DFT results

| Compound | System | Method | Remark | C 1s core-electron binding energy (CEBE) from the adsorbate-free substrate's vacuum level on a scale anchored to one measured line [eV] |
|---|---|---|---|---|
| α-cristobalite SiO2(101) with 4.9 single silanols per nm² | C atom (in C4H9AlO; bonded to H, O and 2 C) of the adsorbed product of the step O-AlMe(OiPr)* + H → O-Al(OiPr)(CH2)* + H2 (earlier: AlMe2(OiPr) monomer binds at O-H and loses Me as CH4), coverage 0.61 per nm² | PBEsol ΔSCF on r²SCAN+rVV10 geometries | its lab check passed, but had no case like this; the product may have lower forms | 291.78 |